Calculated properties

At the HISS level, hexagonal SrCu3Si2 (space group No. 191) shows a near-Fermi-level density of states (DOS, window half-width ≈ 0.2 eV) of 0.335 states/eV per atom. At the PBEsol level, PtAu2Zn (space group P4mm) (on the lattice of NiAu2Zn) shows a resistivity ρ at 300 K of 3.9 micro-ohm cm.